Boltzmann transport at a constant relaxation time (r²SCAN's bands fitted to HSE06's, with spin-orbit coupling) run on HgAs2 [P63/mmc] finished: Nv*K* (p = 10²¹ cm⁻³, T = 600 K) = 0.9